Within rev-vdW-DF2, β-PbO (Pbcm, orthorhombic) (Pca2₁ before geometry optimization) is found to have an energy relative to the Pbcm structure of 0.010 meV/atom.